orthorhombic GaTeI in Pnma was studied in hybrid DFT (HSE06), where its theoretical lowest direct bandgap equals 2.41 eV. trigonal Pb$_{2}$NiF$_{6}$ in P-3 was studied in r2SCAN+U+rVV10, where its volumetric mass density equals 8.19 g cm⁻³ and its formation energy with respect to competing phases equals 24 meV per atom. MgSc4HfN6 in C2/m was studied in hybrid DFT (HSE06), where its theoretical lowest direct bandgap equals 2.37 eV and its bandgap calculated with spin–orbit coupling (SOC) equals 1.22 eV. trigonal Sc$_{3}$Hf$_{2}$TiC$_{4}$ in P-3m1 was studied in DFT (LDA), where its volumetric mass density equals 6.88 g cm⁻³, its formation energy with respect to competing phases equals 32 meV per atom and its density of states at the Fermi level equals 0.56 per eV per atom. Within DFT (r2SCAN), cubic Mn$_{6}$SnO$_{8}$ in Fm-3m is found to have a compression modulus of 140 GPa. Within DFT (r2SCAN), orthorhombic VZn in Cmme is found to have a magnetic moment of 0.00 Bohr magnetons per atom. cubic Ra$_{3}$BiI$_{3}$ in Pm-3m was studied in r2SCAN+rVV10, where its modulus of elasticity in shear equals 11 GPa and its Young's modulus equals 29 GPa. Within hybrid DFT (HSE06), orthorhombic Nb$_{2}$WO$_{8}$ in Pmn2$_{1}$ is found to have a theoretical band-gap energy of 3.45 eV. orthorhombic BaLaY$_{2}$Pt$_{4}$ in Pmmn was studied in DFT (r2SCAN), where its γ (most stable face and termination) equals 0.26 J/m² and its WF of the most easily formed facet in its most stable termination equals 1.78 eV. Within DFT (r2SCAN), Ni2GaSi in P21 is found to have a magnetic moment of 0.00 Bohr magnetons per atom. Within hybrid DFT (HSE06), Ga(NH2)F2 in Pnma is found to have a theoretical lowest direct bandgap of 6.59 eV. A neutral N vacancy defect in monoclinic Ca$_{2}$HfZrN$_{4}$ in P2/m (nitrogen-rich environment) was studied in DFT (r2SCAN), where its defect formation energy equals 3.41 eV. tetragonal Cu$_{2}$CdO$_{4}$(2 1 1) in I4$_{1}$/a was studied in r2SCAN+U+rVV10 (remark: may be polar), where its specific surface energy equals 1.58 J/m². rhombohedral Pt$_{2}$Si$_{3}$ in R-3m was studied in DFT (r2SCAN), where its volumetric mass density equals 9.63 g cm⁻³, its cohesion energy equals 5.42 eV/atom and its density of states at the Fermi level equals 0.364 per eV per atom. Within DFT (r2SCAN), CoGe4As2 in P-3m1 is found to have an average volume per atom of 17.9 Å³ per atom. NbMo2C2O2 in P-3m1 was studied in DFT (r2SCAN), where its formation enthalpy equals -0.95 eV/atom. Within the study of a defect (r2SCAN, along one configuration coordinate), Ga on Ge's site in AgInGeS4 in I-4 is found to have a width of the acceptor-related luminescence band at room temperature of 0.20 eV. Within hybrid DFT (HSE06), tetragonal GdBi$_{31}$O$_{16}$Se$_{32}$ in P4mm is found to have a theoretical band-gap energy of 1.22 eV. Within DFT (r2SCAN), Ti2NbB4 in Imm2 is found to have a volumetric mass density of 5.54 g cm⁻³, a formation energy with respect to competing phases of 0 meV per atom, a cohesion energy of 6.78 eV/atom and a density of states at the Fermi level of 0.26 per eV per atom. InSe3 in P1 was studied in HSE06 with spin-orbit coupling, where its ΔE$_{g}$ (smallest vertical gap minus band gap, HSE06 with SOC) equals 0.09 eV and its SOC-induced band gap narrowing (HSE06) equals 0.07 eV. Within DFT (r2SCAN), K3InS3 in C2/m is found to have a self-trapping energy of the hole polaron of 0.51 eV and a self-trapped hole (STH) level above E$_{v}$ of 1.45 eV. Within learned potential, on a structure that it relaxed and DFT didn't, cubic ScMgPt$_{2}$(1 1 0) in Fm-3m (slab: large) is found to have a C adsorption energy from a machine-learned potential (geometry optimized with that potential, not DFT) of 2.40 eV, an O adsorption energy from a machine-learned potential (geometry optimized with that potential, not DFT) of -0.93 eV and a CO adsorption energy E$_{ads}$ by machine-learned force field (MLFF-optimised geometry, not re-optimised with DFT) of -0.93 eV. Within DFT (r2SCAN), rhombohedral WNi$_{8}$Sb in R-3m is found to have a theoretical band-gap energy of 0.00 eV. orthorhombic WPt$_{2}$(0 5 1) in Immm was studied in DFT (PBEsol), where its work function Φ equals 5.41 eV.